## Sr2RuRh3 (R-3m)
PBEsol results
density: 8.74 g/cm³
states at Fermi level: 1.09 per eV per atom

## VCrB2 (Amm2)
r2SCAN results
net magnetic moment: 0.00 μB per atom

## tungsten thiotetrabromide (WSBr4) (I4), start: r²SCAN
G₀W₀@r2SCAN results
least direct gap by G0W0 from r2SCAN: 2.91 eV
excess of the least direct gap over the band gap by G0W0 from r2SCAN: 0.09 eV

## CsOs3O9 (P6/mmm), wavelength: 633, thickness: 10
r2SCAN, for the best-conducting or the mean polarisation results
energy of the lowest plasmon for the best-conducting or the mean polarisation: 2.28 eV